DFT results

Formula & Space group & Method & E$_{ST}$ (hole) [eV] & Self-trapped hole level depth [eV] \\
\hline
Lu2HfO4S & R-3m & r²SCAN & 0.25 & 1.86 \\